compound, case, method, remark, result
otherwise Cl-covered Si(001)-2×1, "reaction Si3H8(g) → Si2H5* + SiH3* (dissociative adsorption) at the two atoms of one dimer (bare Si and bare Si), 2.36 nm² cell", transition-state theory on rev-vdW-DF2//r2SCAN+rVV10, r2SCAN+rVV10 missed its lab check on barriers, base-10 logarithm of the forward reaction rate (s⁻¹ per vacant site) for the gaseous reactant at 1 Torr and 400 °C 2.3; base-10 logarithm of the forward reaction rate (s⁻¹ per vacant site) for the gaseous reactant at 1 Torr and 600 °C 1.7; base-10 logarithm of the forward reaction rate (s⁻¹ per vacant site) for the gaseous reactant at 1 Torr and 800 °C 1.4; base-10 logarithm of the forward reaction rate (s⁻¹ per vacant site) for the gaseous reactant at 1 Torr and 1000 °C 1.2; common logarithm of the rate coefficient in s⁻¹ for reaction from the adsorbed state at T = 400 °C 9.0; common logarithm of the rate coefficient in s⁻¹ for reaction from the adsorbed state at T = 600 °C 9.6
"otherwise H-covered Si0.5Ge0.5(001)-2×1, strained to the lattice of Si (−2.0%)", "reaction SiH2Cl2(g) → SiH2Cl* + Cl* (dissociative adsorption) at the two atoms of one dimer (bare Ge and bare Ge), 2.36 nm² cell", transition-state theory on rev-vdW-DF2//r2SCAN+rVV10, r2SCAN+rVV10 missed its lab check on barriers; one random arrangement of the alloy, "log₁₀ of the rate of crossing the barrier from the gas, per free site, in s⁻¹, at p = 1 Torr and T = 400 °C -0.1; log₁₀ of the rate of crossing the barrier from the gas, per free site, in s⁻¹, at p = 1 Torr and T = 600 °C 0.3; log₁₀ of the rate of crossing the barrier from the gas, per free site, in s⁻¹, at p = 1 Torr and T = 800 °C 0.6; log₁₀ of the rate of crossing the barrier from the gas, per free site, in s⁻¹, at p = 1 Torr and T = 1000 °C 0.8; log10 of the rate coefficient in s⁻¹ for crossing the barrier out of the adsorbed state at 400 °C 8.0; log10 of the rate coefficient in s⁻¹ for crossing the barrier out of the adsorbed state at 600 °C 8.8"
a-SiO2 with 4.1 F/nm², "ligand transfer F* + SiHCl(CH3)2 → Cl* + SiHF(CH3)2, which hands Cl to a top Si atom (originally bonded to 3 O and 1 F), 1.45 nm² cell", transition-state theory on RPBE//r2SCAN+rVV10, r2SCAN+rVV10 missed its lab check on barriers; one patch of a glass that a learned potential made, "log10 of the rate per vacant site in s⁻¹ for barrier crossing from the gas phase, 1 Torr and 150 °C -26.9; log10 of the rate per vacant site in s⁻¹ for barrier crossing from the gas phase, 1 Torr and 250 °C -21.7; log10 of the rate per vacant site in s⁻¹ for barrier crossing from the gas phase, 1 Torr and 350 °C -18.2"
H-terminated Ge(001)-(2×1) except at the reaction site, "reaction Si3H8(g) → Si2H5* + SiH3* (dissociative adsorption) at the two atoms of one dimer (bare Ge and bare Ge), 2.56 nm² cell", transition-state theory on rev-vdW-DF2//r2SCAN+rVV10, r2SCAN+rVV10 missed its lab check on barriers; one fragment hasn't reached its own site, "log₁₀ of the rate of crossing the barrier from the gas, per free site, in s⁻¹, at p = 1 Torr and T = 300 °C 0.4; log₁₀ of the rate of crossing the barrier from the gas, per free site, in s⁻¹, at p = 1 Torr and T = 400 °C 0.4; log₁₀ of the rate of crossing the barrier from the gas, per free site, in s⁻¹, at p = 1 Torr and T = 500 °C 0.3; log10 of the rate coefficient in s⁻¹ for crossing the barrier out of the adsorbed state at 300 °C 8.4; log10 of the rate coefficient in s⁻¹ for crossing the barrier out of the adsorbed state at 400 °C 8.8; log10 of the rate coefficient in s⁻¹ for crossing the barrier out of the adsorbed state at 500 °C 9.2"
β-Si3N4(0001) with NH2 and NH coverages of 6.0 and 6.0 nm⁻², "etch step (*N)2(*NH)SiF + H2O(g) → (*N)2SiF(OH)···*NH2 (H2O adding across the Si-N back bond (to *NH); biaxially strained by +2%), 1.56 nm² cell", transition-state theory on rev-vdW-DF2//r2SCAN+rVV10, r2SCAN+rVV10 missed its lab check on barriers, "base-10 logarithm of the reaction rate in s⁻¹ per unoccupied site, starting from the gaseous reactant at 1 Torr and 25 °C -16.6; base-10 logarithm of the reaction rate in s⁻¹ per unoccupied site, starting from the gaseous reactant at 1 Torr and 250 °C -8.9; base-10 logarithm of the reaction rate in s⁻¹ per unoccupied site, starting from the gaseous reactant at 1 Torr and 600 °C -4.6; common logarithm of the rate coefficient in s⁻¹ for crossing the barrier from the adsorbed state at 25 °C -13.1; common logarithm of the rate coefficient in s⁻¹ for crossing the barrier from the adsorbed state at 250 °C -2.9; common logarithm of the rate coefficient in s⁻¹ for crossing the barrier from the adsorbed state at 600 °C 2.5"